First-principles data

r²SCAN run on amorphous InGaZnO4, O atom (bonded to 2 In, 1 Ga and 1 Zn; 3.69 Å from the defect) at an O vacancy (charge 0; the missing O was bonded to 2 In and 1 Ga; nearest metals In at 1.4 Å, Ga at 1.7 Å, In at 2.2 Å, Ga at 3.7 Å and Ga at 3.7 Å) (remark: not checked against measurements; a learned potential made the glass; with the core hole its sign may differ) finished: initial-state O 1s binding-energy shift (relative to its element's mean in the defect-free film) = 0.44 eV, initial-state O 1s binding-energy shift (relative to the same atom without the defect) = 0.07 eV